First-principles data

1. Ag (Fm-3m), Cu on Ag's site: PBEsol on r²SCAN geometries (remark: not checked against measurements) solution energy of Cu relative to bulk Cu 0.36 eV
2. step H2O* → OH* + H* on TMM-precovered Ru(10-15) (2.2 TMM/nm²), 1.35 nm² cell, tmm: trimethylenemethane: optB88-vdW//rev-vdW-DF2 (remark: the same calculation in rev-vdW-DF2 missed its lab check on clean surfaces' barriers; the layer has a lower arrangement that the search missed; counts from the reactant's rearranged layer; the search may have missed a lower arrangement of the layer) ΔE_TS relative to the clean surface (gas-phase reference for both) 0.36 eV
3. amorphous oxide of Ga and Zn in the atomic ratio 1:1, H atom (neighbours Ga at 1.61 Å (which has 3 O), Zn at 1.95 Å (3 O); nearest O at 2.84 and 2.88 Å) at an O vacancy holding two H (charge +2; as one H on metal and a hydroxyl; the missing O was bonded to 2 Ga and 1 Zn; nearest metals Ga at 1.8 Å, Zn at 2.2 Å, Ga at 2.9 Å, Zn at 3.1 Å and Ga at 3.2 Å): LAK on r²SCAN geometries (remark: such values missed their lab check, which had only other elements; a learned potential made the glass) C_Q (e²qQ/h) of ²H 0.077 MHz, η (EFG) 0.12
4. transition state for the oxidative addition reaction IrH(PF3)3 + Si2H6 → IrH(SiH3)2(PF3)3 in the gas phase, on the singlet potential energy surface: ωB97X-D3(BJ) Si···Si distance (breaking bond) 2.37 Å, breaking-bond Si-Si bond order (Mayer) 0.90, Ir···Si distance, shorter forming bond 3.02 Å, Mayer bond order of the shorter incipient Ir-Si bond 0.16, iridium–silicon distance in the longer forming bond 3.08 Å, Ir-Si MBO at the longer forming bond 0.11
5. wurtzite gallium nitride (P63mc, hexagonal), Va_Ga-Si_Ga associate, total spin moment of 1 μB in the +1 charge state and 2 μB in the 0 charge state: HISS (remark: the spin is unsure; may be a broken-symmetry spin state; the carrier's state changes on the way, so the curve is extrapolated; from an extrapolated curve; such barriers missed their lab check, and real ones can be far lower) classical e⁻ capture barrier (CCD curve crossing, q_initial = +1) 1.31 eV
6. amorphous In-Ga-Zn oxide (In:Ga:Zn = 4:1:1), 12 Zn atoms, defect-free, quenched sample 5: LAK on r²SCAN geometries (remark: such values missed their lab check; a learned potential made the glass) avg. ⁶⁷Zn QCC magnitude (C_Q, all sites) 17.5 MHz, mean absolute ⁶⁷Zn quadrupolar coupling constant C_Q over the 6 sites coordinated by 4 O atoms 19.4 MHz, mean absolute ⁶⁷Zn quadrupolar coupling constant C_Q over the 6 sites coordinated by 5 O atoms 15.5 MHz
7. reaction Mo((CH3)3CN)2(N(CH3)2)2* → Mo((CH3)3CN)(N(CH3)2)2* + (CH3)3CN* on Si-terminated tetragonal MoSi2(112) precovered with 2.4 N(CH3)2 per nm², surface cell area 1.65 nm²: harmonic transition-state theory on rev-vdW-DF2 (remark: this method missed its lab check on clean surfaces' barriers; the surface itself rearranges; the layer rearranges into a higher form than its reference, and a lower one may exist; may be too fast, as any rise to the separated fragments isn't counted) log10(k_1/s⁻¹), forward step, T = 200 °C -10.1, log10(k_1/s⁻¹), forward step, T = 300 °C -6.2, log10(k_1/s⁻¹), forward step, T = 400 °C -3.5, log10 γ (reaction probability per gas-phase collision with the surface, no blocking by the layer, 300 °C) -11.9
8. heavily tantalum-doped β-Ga2O3 (C2/m) with dopants occupying 4.17% of the gallium sites (1.6×10²¹ atoms/cm³), ordered neutral dopants, site CN = 6 (O neighbors), undoped-host lattice (r2SCAN), site sym. m, w/o SOC: LAK on r²SCAN geometries (remark: not checked against measurements) electron–dopant scattering potential (rms matrix element × cell volume) for states 0.67 Å⁻¹ apart and 1.21 eV from the band edge 19 eV Å³
9. H-terminated Si(110) (one H per surface Si atom), etch step (*Si)SiH3 + *Si-H → *Si-*Si + SiH4(g) (SiH4 leaving, with a neighbour's H; once the site has reacted with 2 H2), 1.25 nm² surface cell: HSE06-D3(BJ)//r²SCAN+rVV10 (remark: its k-points omit Γ, so the gap may be too wide) calculated thin-slab bandgap (before the etch step, surface states included) 2.54 eV, E_HOMO (slab, before reaction, vs. vacuum) -5.56 eV, LUMO level of the slab before the etch step (E_vac = 0) -3.02 eV
10. a single Ir adatom at an A step (with a square microfacet) of Ni(111): r²SCAN+rVV10 (remark: this method missed its lab check on metal adatoms) adsorption energy at the step foot, relative to the free atom (negative = bound) -6.611 eV
11. Mo(110), with half a layer of O in threefold hollows (2×1), C atom (in C3H7O; bonded to 3 H and C; one of 2 alike) of reacted Ti(OiPr)4 (split into C9H21O3Ti (on Mo and O) and C3H7O (on Mo)), coverage 0.55 per nm²: RPBE ΔSCF on r²SCAN+rVV10 geometries (remark: its lab check passed, but had no case like this; other products may be lower) binding energy of the C 1s photoemission line (zero at the Fermi level, calibrated using one measured line) 284.82 eV
12. amorphous multicomponent oxide with In, Ga and Zn cations in a mole ratio of 2:3:1, O atom (of a hydroxyl; neighbours Zn at 2.08 Å (which has 5 O), In at 2.23 Å (6 O), In at 2.28 Å (7 O); H at 0.973 Å; 0.97 Å from the defect) at interstitial H (charge +1; as a hydroxyl; nearest metals Zn at 2.5 Å, In at 2.7 Å, Zn at 2.7 Å, In at 2.8 Å and Ga at 3.1 Å), 1 eV smearing, energy calibration from the experimental ZnO peak position: LAK with a full core hole on r²SCAN geometries (remark: such values missed their lab check; a learned potential made the glass; includes a lasting rearrangement of the glass) oxygen K-edge photoabsorption onset (defined by σ reaching 0.25 Mb) 533.39 eV, center of gravity of the O K-edge absorption from 528 to 548 eV 539.19 eV, X-ray absorption peak energy E_p (O K edge, 1st of 2 peaks) 536.8 eV, O K-edge photoabsorption peak location (no. 2 of 2) 543.2 eV